Q: What does HSE06 ΔSCF on r2SCAN geometries give for substitutional Ta on the Ga site in IGZO (InGaZnO$_4$) (P2/m, no. 10) (Ga and Zn ordered in rows, charge +2, atom: O with 1 Ta at 1.85 Å and 2 Zn at 2.03 Å, 1.9 Å from the defect) (remark: such values missed their lab check)?
A: The ΔE$_B$(O 1s) relative to the same site in the perfect lattice is 1.49 eV and the O 1s core-level shift with respect to the site-averaged pristine bulk value is 1.55 eV.